* Ca₃Cu₃As₄O₁₆ in P2₁/c: r2SCAN+U opposite-spin valence band edge below the VBM 0.01 eV, spin splitting between the conduction band edges 0.03 eV
* NpCo₂Cl₈ in C2/c: r2SCAN+U+rVV10 opposite-spin valence band edge below the VBM 0.14 eV, spin splitting between the conduction band edges 0.97 eV
* Rb2Fe(SO4)2·6H2O in P21/c: r2SCAN+U opposite-spin valence band edge below the VBM 1.41 eV, spin splitting between the conduction band edges 0.02 eV
* LiEu₂AlC₄N₈ in C2/c: DFT (r2SCAN) opposite-spin valence band edge below the VBM 3.22 eV, spin splitting between the conduction band edges 0.30 eV
* ZnTiWP₃O₁₂ in R3c: r2SCAN+U opposite-spin valence band edge below the VBM 2.70 eV, spin splitting between the conduction band edges 0.19 eV
* SrNi3(CO3)4 in R32: r2SCAN+U opposite-spin valence band edge below the VBM 0.21 eV, spin splitting between the conduction band edges 0.15 eV
* cerium pyrosilicate (Ce₂Si₂O₇) in P2₁/c: r2SCAN+U opposite-spin valence band edge below the VBM 2.92 eV, spin splitting between the conduction band edges 0.83 eV
* NpRb₂Br₄F₂ in C2/m: r2SCAN+U opposite-spin valence band edge below the VBM 0.38 eV, spin splitting between the conduction band edges 0.62 eV
* BaVP₂O₈ in P1̄: r2SCAN+U opposite-spin valence band edge below the VBM 1.07 eV, spin splitting between the conduction band edges 0.80 eV
* HgNpP₂O₈ in C2/m: r2SCAN+U opposite-spin valence band edge below the VBM 0.80 eV, spin splitting between the conduction band edges 0.56 eV
* SrBe2MnF8 in C2/m: r2SCAN+U opposite-spin valence band edge below the VBM 2.59 eV, spin splitting between the conduction band edges 0.23 eV
* dimanganese trioxide (Mn₂O₃) in R3̄: r2SCAN+U opposite-spin valence band edge below the VBM 1.25 eV, spin splitting between the conduction band edges 1.77 eV
* V₂MgO₂F₆ in C2: r2SCAN+U opposite-spin valence band edge below the VBM 1.89 eV, spin splitting between the conduction band edges 0.86 eV
* TiAmMnCaO₆ in Pc: r2SCAN+U opposite-spin valence band edge below the VBM 0.40 eV, spin splitting between the conduction band edges 0.32 eV
* C₃₀H₁₆CuN₆O₂ in P1̄: r2SCAN+rVV10 opposite-spin valence band edge below the VBM 0.06 eV, spin splitting between the conduction band edges 0.01 eV
* FrCrSe₂O₈ in R3̄: r2SCAN+U opposite-spin valence band edge below the VBM 0.96 eV, spin splitting between the conduction band edges 0.29 eV
* pyrochlore Mn₂Y₂O₇: r2SCAN+U opposite-spin valence band edge below the VBM 0.01 eV, spin splitting between the conduction band edges 1.32 eV
* La₆CmO₁₂ in R3̄: DFT (r2SCAN) opposite-spin valence band edge below the VBM 0.03 eV, spin splitting between the conduction band edges 1.65 eV
* LiMn5Cl12 in C2/m: r2SCAN+U+rVV10 opposite-spin valence band edge below the VBM 1.08 eV, spin splitting between the conduction band edges 3.51 eV
* MnPuO4(OH)2 in Cm: r2SCAN+U opposite-spin valence band edge below the VBM 0.34 eV, spin splitting between the conduction band edges 0.76 eV
* C₁₆H₃₀N₂NiO₁₀ in P1̄: r2SCAN+rVV10 opposite-spin valence band edge below the VBM 0.16 eV, spin splitting between the conduction band edges 0.49 eV
* Cs3Pu2Cl9 in R-3c: r2SCAN+U opposite-spin valence band edge below the VBM 1.76 eV, spin splitting between the conduction band edges 1.57 eV
* C6H10CuN8O6 in P-1: r2SCAN+rVV10 opposite-spin valence band edge below the VBM 1.25 eV, spin splitting between the conduction band edges 1.86 eV
* C₂H₈Cl₂CoN₄S₂ in Cc: r2SCAN+rVV10 opposite-spin valence band edge below the VBM 0.55 eV, spin splitting between the conduction band edges 1.82 eV